Simulation summary

a (100)-oriented Co₃Ru₂ surface in C2/m, #12 (thickness t = 7.2 Å) was studied in DFT-PBEsol, where its E_vac − EF equals 4.88 eV.